First-principles data

When orthorhombic TiK2O3 (Imm2) is calculated with optB88-vdW (remark: doubtful), the electron effective mass m* is 2.92 m0. We ran AM05 on trigonal InCu2LaO4 (P-3m1) and found that its electron effective mass m* is 0.43 m0. We ran LDA on cubic AlAuTi (F-43m) and found that its electron effective mass m* is 0.60 m0. We ran r²SCAN+D4 on tetragonal CaRbH2F (P4/mmm) and found that its electron effective mass m* is 0.50 m0. We ran TASK on Ba3SrTaNbSe9 (P3m1) and found that its electron effective mass m* is 0.40 m0. We ran PBEsol on monoclinic ordered NaGaS0.5Se1.5 (C2) and found that its electron effective mass m* is 0.22 m0. We ran optB88-vdW on MgHgS2 (Cm) and found that its electron effective mass m* is 0.14 m0. We ran r2SCAN on monoclinic ordered In0.25Al0.75As0.25Sb0.75 (Cm) and found that its electron effective mass m* is 0.12 m0. When monoclinic SnGa2Al2As2Se (C2) is calculated with r2SCAN, the electron effective mass m* is 0.10 m0. When InAl4N5 (Imm2) is calculated with r2SCAN, the electron effective mass m* is 0.31 m0. When monoclinic ordered CaZnS1.5Se0.5 (Pm) is calculated with AM05, the electron effective mass m* is 0.38 m0. When monoclinic InTlCaBrCl3 (Cm) is calculated with optPBE-vdW, the electron effective mass m* is 0.62 m0. We ran r²SCAN+rVV10 on trigonal GeInSbSe (P3m1) (remark: doubtful) and found that its electron effective mass m* is 0.13 m0. When hexagonal ScFrTe2 (P6_3/mmc) is calculated with MS0, the electron effective mass m* is 0.60 m0. We ran rMS-RPBEl on Cs4Au2SbP (Amm2) (remark: doubtful) and found that its electron effective mass m* is 0.57 m0. We ran optB88-vdW on tetragonal HfZnCu2Se4 (I-42m) (remark: doubtful) and found that its electron effective mass m* is 0.57 m0.